Simulation summary

monoclinic TiPbO$_4$ [Pc, no. 7] by r²SCAN+rVV10 → ΔH$_f$ -2.20 eV per atom
orthorhombic VMnCuSe$_4$ [Imma, no. 74], transition: Curie by r²SCAN+rVV10 fit to orders → mean-field Curie temperature from energy mapping 698 K, θ$_{CW}$ (fit to energies of magnetic configurations) 595 K, spin-wave bandwidth from exchange constants fitted to magnetic orderings 280 meV, spin-wave stiffness D from energy mapping 543 meV Å²
tetragonal Ir$_2$CoMn [I4/mmm, no. 139] by r2SCAN → crystal density 15.60 g/cm^3, ΔE vs. competing phases 73 meV atom⁻¹, crystal binding energy relative to isolated atoms 5.72 eV per atom, N(E$_F$) 0.62 per eV per atom
orthorhombic Fe$_5$MnB$_3$ [Cmcm, no. 63] by r2SCAN → crystal density 7.18 g/cm^3, ΔE vs. competing phases 20 meV atom⁻¹, crystal binding energy relative to isolated atoms 5.26 eV per atom, N(E$_F$) 0.39 per eV per atom
monoclinic Al$_3$CuO$_5$ [P2$_1$/m, no. 11] by r2SCAN → theoretical band gap 2.39 eV
rhombohedral Ta$_2$Hf$_2$MgC$_2$ [R$\bar{3}$m, no. 166] by r2SCAN (remark: the magnetic order is undecided) → total magnetic moment per atom 0.03 Bohr magnetons per atom
ScInN2 [P3] by r2SCAN → total magnetic moment per atom 0.00 Bohr magnetons per atom
orthorhombic Ga$_2$BiO$_5$ [Pnma, no. 62] by r²SCAN+rVV10 → theoretical band gap 0.59 eV